Computed values

[PBEsol+DMFT at 600 K with no U on the anions, paramagnetic, at long wavelengths] FeSbO4 (Cmmm): long-wave refractive index by DMFT = 2.131
[r2SCAN+DMFT at 600 K with no U on the anions, paramagnetic, at long wavelengths] Ga2V3O8 (C2/c): long-wave refractive index by DMFT = 2.58